Simulation summary

r2SCAN run on TiNb(PO4)3 (R3c) finished: electron DOS mass mde = 12 m₀, effective density of states in the conduction band at 300 K = 1e+21 per cm³, energy separation between the two lowest conduction bands = 0.00 eV, valence-band hole effective mass = 5.2 m₀, hole density-of-states effective mass = 5.6 m₀, effective density of states for holes at T = 300 K = 3.3e+20 per cm³
r2SCAN+rVV10 run on CsCaVS4 (P21/m) finished: hydrostatic pressure coefficient of the energy gap = -60.8 meV/GPa, calculated bandgap volume deformation potential αV = 1.31 eV, calculated direct-gap volume deformation potential aV = 0.55 eV, bulk modulus B = 21.5 GPa
r2SCAN run on Pt6Ge2Si (P-62m) finished: avg. Im ε_inter for λ from 800 to 2500 nm = 18
r2SCAN+rVV10 run on EuO(NO3) (Aem2) finished: mh* along b = 1.1 m₀, effective mass of holes in the c direction = 3.3 m₀
HSE06 run on ZnN4H8Cl2 (C2/m) finished: calculated direct band gap = 6.56 eV, calculated band gap with SOC = 6.38 eV
HSE06 run on K4U3NpO12 (Im-3m) finished: calculated bandgap = 3.1 eV
r2SCAN run on TiNbGe (P4/nmm) finished: shear modulus = 72.6 GPa, Young's modulus (Y) = 190 GPa, Poisson ratio = 0.31, crystal density = 7.21 g/cm^3, bulk modulus B = 162 GPa, universal anisotropy index A^U = 1.3
r2SCAN run on Sr2NiPt3Sn4 (P-4m2) finished: Drude plasma frequency = 4.49 eV, Fermi velocity vF (rms) = 6.19 ×10⁵ m/s, resistivity–mean free path product (ρλ) = 15.5 ×10⁻¹⁶ Ω m², minimum plasma frequency = 3.03 eV, largest intraband plasma frequency = 5.07 eV, resistivity–mean free path product along the best axis = 11.8 ×10⁻¹⁶ Ω m²
r2SCAN+rVV10 run on NbS4 (C2/c) finished: effective electron mass in the b direction = 0.30 m₀, electron effective mass at 10° from the normal to the bc plane = 1.9 m₀, electron effective mass me* at 10° from c = 7.7 m₀
r2SCAN run on HfAu9 (C2/m) finished: Fermi-level density of states = 0.34 per eV per atom
r2SCAN+rVV10 run on La4GeTe3 (Cmmm) finished: electric field gradient Vzz at Ge = -0.76 ×10²¹ V/m², asymmetry parameter of the electric field gradient at Ge = 0.77, magnitude of e²qQ/h at the Ge site = 3.61 MHz, highest Ge NQR frequency = 0.572 MHz
r2SCAN run on SrCaCu4Al2 (P-6m2) finished: calculated bandgap = 0.0 eV
r2SCAN+rVV10 run on C10H7Br5O2 (Cc) finished: mean net atomic charge of C from Bader analysis = 0.20 e, mean net atomic charge of H from Bader analysis = 0.06 e, mean net atomic charge of O from Bader analysis = -1.19 e, mean net atomic charge of Br from Bader analysis = 0.00 e
r2SCAN run on CsPF6 (R-3m) finished: average volume of cesium atoms by Bader partitioning = 36.2 Å^3, average volume of phosphorus atoms by Bader partitioning = 2.1 Å^3, average volume of fluorine atoms by Bader partitioning = 15.4 Å^3
r2SCAN+rVV10 run on Ca2AuBi (P4/mmm) finished: average volume of calcium atoms by Bader partitioning = 14.5 Å^3, average volume of gold atoms by Bader partitioning = 35.0 Å^3, average volume of bismuth atoms by Bader partitioning = 41.5 Å^3
r2SCAN run on Sr2Bi2O7 (Imma) finished: effective electron mass in the b direction = 0.30 m₀, electron effective mass along the c axis = 0.30 m₀, electron effective mass me* along the a direction = 0.35 m₀
r2SCAN run on La12ZnSn3 (P4/mmm) finished: average volume of lanthanum atoms by Bader partitioning = 29.2 Å^3, average volume of zinc atoms by Bader partitioning = 33.2 Å^3, average volume of tin atoms by Bader partitioning = 41.5 Å^3
r2SCAN run on Sr3TiMo2O9 (C2) finished: mean Mo spin magnetic moment including the spin polarization it induces = 1.49 Bohr magnetons
r2SCAN run on Al (Pm-3n) finished: C_abs/V of a small sphere in water (400–700 nm) = 2.1 μm²/μm³, C_abs/V of a small sphere in water (700–1350 nm) = 0.51 μm²/μm³
r2SCAN run on Co2S3 (R-3) finished: volume per atom = 15 A^3/atom
r2SCAN run on CaIrGe2 (Cmcm) finished: unscreened Drude plasma energy = 4.90 eV, lowest of the three principal unscreened plasma energies = 3.50 eV, energy of the lowest plasmon mode = 16.36 eV, plasmonic FOM (−Re ε/Im ε) at 633 nm = 0.34, percentage of solar radiation absorbed by an opaque slab = 42 %, light transmittance τv of a 10 nm layer = 37 %
r2SCAN run on SrAg4Ga2 (P42/mnm) finished: minimum Ag–Ga interatomic distance = 2.68 Å, minimum Sr–Ga interatomic distance = 3.28 Å
r2SCAN run on Sc2FePt (P4/mmm) finished: unscreened Drude plasma energy = 5.59 eV, lowest of the three principal unscreened plasma energies = 4.93 eV, energy of the lowest plasmon mode = 12.73 eV, plasmonic FOM (−Re ε/Im ε) at 633 nm = 0.25, percentage of solar radiation absorbed by an opaque slab = 40 %, light transmittance τv of a 10 nm layer = 35 %
r2SCAN+rVV10 run on La2GeI2 (R-3m) finished: average volume of lanthanum atoms by Bader partitioning = 24.2 Å^3, average volume of germanium atoms by Bader partitioning = 38.3 Å^3, average volume of iodine atoms by Bader partitioning = 50.0 Å^3